When monoclinic W₃MoNb₄B₄ (Cm, No. 8) is calculated with DFT (r2SCAN), the mean distance from Mo to its 9 nearest neighbours is 2.750 Å and the mean distance from W to its 9 nearest neighbours is 2.750 Å.